First-principles data

SevenNet-0 (machine-learned potential) gives Rb2GeF6 (rubidium hexafluorogermanate) [P-3m1, trigonal] a polycrystalline shear modulus in the Voigt-Reuss-Hill approximation of 8.72 GPa, an E_Hill of 22.89 GPa, an elastic modulus C11 of 43.27 GPa, an elastic modulus C12 of 15.96 GPa, an elastic modulus C13 of 9.46 GPa and an elastic modulus C33 of 31.41 GPa.

BEEF-vdW predicts that the (100) surface of Nb2CuSi2 [Immm] (12.8 Å film) has a calculated band gap of 0.00 eV.

PBEsol predicts that a neutral Al self-interstitial in Mg9In2Al [P4/mmm, tetragonal] (48-atom cell, from the pure elements) (remark: doubtful) has a formation energy E_f of 1.47 eV.

PET-MAD-S 1.6 (machine-learned potential) gives a (110) slab of TiNb2C2 [C2/c, monoclinic] (8.9 Å film) a surface energy per unit area of 3.31 J/m^2.

SevenNet-l3i5 (machine-learned potential) gives the (100) surface of LaNbPO [P4/nmm] (8.0 Å film) a surface energy per unit area of 1.07 J/m^2.

r2SCAN predicts that a (110) slab of IrCo2Al [P4/mmm, tetragonal] (3.7 Å film) has a calculated band gap of 0.00 eV.

PBEsol predicts that Hf substituting for Np in NpH2 [Fm-3m] (1 in 16) (remark: not the ground state) has a unit-cell edge length a of 5.114 Å, a mean dopant–neighbour distance over the 8 closest atoms of 2.044 Å and an atomic volume change ΔΩ/Ω0 of -1.914 %.

LDA predicts that a (010) slab of Y2Rh2Zn [Immm, orthorhombic] (11.6 Å film) (remark: doubtful: it includes the strain energy of another functional's geometry) has a surface energy per unit area of 1.88 J/m^2.

r2SCAN predicts that the (10-10) surface of BaPdIn [P-62m] (13.4 Å film) (remark: doubtful) has a DOS within ~0.2 eV of EF of 0.546 states/eV per atom.

SCAN predicts that a Cd-on-Ga substitution in SrPtGa [P-6m2, hexagonal] (1 in 8) (remark: doubtful: it includes the strain energy of another functional's geometry) has a substitutional energy of 0.82 eV.

PBEsol gives a (100) slab of YPt3As [I4mm, tetragonal] (8.0 Å film) a surface energy per unit area of 1.54 J/m^2.

PBEsol gives the (010) surface of Ta3NbV [C2/m] (6.8 Å film) a surface energy per unit area of 2.55 J/m^2.

r2SCAN gives a neutral Cu vacancy (next to 6 Al and 6 Cu) in Pt2Cu3Al2 [R3m, rhombohedral] (28-atom cell, from the pure elements) a formation energy E_f of 1.08 eV.

r2SCAN predicts that neutral Sb on the Ga site (site 1 of 3) in InGa3Sb4 [Pm, monoclinic] (32-atom cell) has an avg. 1NN radial relaxation around the defect (+ outward, − inward) of 0.266 Å and a maximum host-atom displacement of 0.408 Å.

HSE06 predicts that the (110) surface of CsHSe [P21/m] (10.8 Å film) has an electron affinity (EA) of 1.26 eV.

HSEsol predicts that a (110) slab of Y2PdGe [P21/m, monoclinic] (10.0 Å film) has a calculated band gap of 0.00 eV.

HSE06 predicts that a (001) slab of NbWB [Cmcm, orthorhombic] (7.9 Å film) has a DOS within ~0.2 eV of EF of 0.393 states/eV per atom.

r2SCAN gives neutral Mg on the Ga site in Mg3Y3PdGa2 [P31m, trigonal] (27-atom cell, from the pure elements) a formation energy E_f of 2.00 eV.

PET-OMAD-S (machine-learned potential) predicts that BeMg2TeSeS [Cm, monoclinic] has a polycrystalline shear modulus in the Voigt-Reuss-Hill approximation of 18.45 GPa, an E_Hill of 49.27 GPa, a maximum zone-centre vibrational frequency of the computational cell of 524.2 1/cm, an energy of mixing ΔE_mix (reference states: BeMg2Te2Se and BeMg2SeS2, both in space group Cm) of -16.86 meV atom⁻¹, a Poisson's ratio (Voigt–Reuss–Hill average) of 0.336 and a longitudinal sound velocity vl (polycrystalline) of 4.633 km/s.

PBEsol predicts that a (110) slab of FrRbMnF6 [F-43m, cubic] (6.3 Å film) has a maximum atom-resolved spin moment of 2.479 μ_B.

HSE06 predicts that a N-on-S substitution (4-fold site) in Sc2MnS4 [C2/m, monoclinic] (1 in 16) (remark: doubtful: it includes the strain energy of another functional's geometry) has a substitutional energy of 2.82 eV.

HISS gives VO2 (vanadium(IV) oxide) [C2/m, monoclinic] a maximum atom-resolved spin moment of 0.883 μ_B.

optPBE-vdW predicts that SiSb2Te4 [R-3m, rhombohedral] has a ΔEf of -0.02 eV per atom.

r²SCAN+D3(BJ) gives Nb2Pd9Zn [P4/mmm, tetragonal] (remark: doubtful: the average over energy may be far from the value at the Fermi level itself, and can even change the other way) a DOS within ~0.4 eV of EF of 0.521 states/eV per atom.